Calculated properties

orthorhombic Mg₂SnS₄ (#31) by DFT (r2SCAN) -> heat of formation -1.11 eV atom⁻¹